r2SCAN+rVV10 shifted to the HSE06 gap run on rhombohedral aluminum telluride Al7Te10 [No. 155] finished: calculated absorption edge offset above Eg = 0.16 eV, threshold energy for direct absorption of 10 per micrometer = 3.19 eV, direct absorption coefficient at 589 nm = 0.00 per μm, photovoltaic efficiency limit of a 0.5 μm film from direct optical transitions = 13.2 %
r2SCAN+U shifted to the HSE06 gap run on monoclinic CaTiVP3O12 [No. 9] finished: calculated absorption edge offset above Eg = 0.07 eV, threshold energy for direct absorption of 10 per micrometer = 2.92 eV, direct absorption coefficient at 589 nm = 0.00 per μm, photovoltaic efficiency limit of a 0.5 μm film from direct optical transitions = 7.5 %